DFT results

[HSE06] La₅LuO₉ (P3m1, #156), neutral vacant O site (site 1 of 9), 45-atom cell, from the pure elements (remark: doubtful: it includes the strain energy of another functional's geometry): defect formation energy = 6.6 eV
[HSE06] Ca8As5Se (I-4), neutral Ca vacancy (site 1 of 2), 28-atom cell, from the pure elements (remark: doubtful: it includes the strain energy of another functional's geometry): defect formation energy = 3.3 eV
[PBEsol] BiP (P2/m, #10), neutral vacant P site, 32-atom cell, Bi-rich: defect formation energy = 1.2 eV
[PBEsol] RuRh₅Pd₂ (I4/mmm, #139), neutral vacant Ru site, 32-atom cell, from the pure elements: defect formation energy = 2.0 eV
[MACE-MPA-0 (machine-learned potential)] LaNiCu₂ (R3m, #160), neutral vacant Cu site (10-fold site), 32-atom cell, from the pure elements: defect formation energy = 0.7 eV
[rVV10] ordered SnS₁.₂₅Te₀.₇₅ (Pm, #6), neutral vacant Sn site (site 2 of 4), 24-atom cell, from the pure elements: defect formation energy = 1.7 eV
[PET-OMat-S (machine-learned potential)] GaAl₇N₇As (Pm, #6), neutral vacant Al site (site 1 of 7), 32-atom cell, from the pure elements: defect formation energy = 6.6 eV
[mBEEF] CrAl (Pnma, #62), neutral vacant Cr site (next to 8 Al and 6 Cr), 32-atom cell, Al-rich (remark: doubtful: it includes the strain energy of another functional's geometry): defect formation energy = 0.1 eV
[PBEsol] Pd8InAl2 (P-1), neutral Al vacancy, 33-atom cell, from the pure elements: defect formation energy = 3.4 eV
[PET-OMat-S (machine-learned potential)] Mg₄La₂IrCu (Amm2, #38), neutral vacant Mg site (next to 2 Cu, 1 Ir, 5 La and 4 Mg), 24-atom cell, from the pure elements: defect formation energy = 1.3 eV
[PBEsol] Zr₄InTe₈ (R3̄m, #166), neutral vacant Zr site (site 1 of 2), 26-atom cell, from the pure elements: defect formation energy = 2.9 eV
[MACE-MPA-0 (machine-learned potential)] MgY₂HfO₆ (R3, #146), neutral vacant O site (site 1 of 2), 40-atom cell, from the pure elements: defect formation energy = 6.1 eV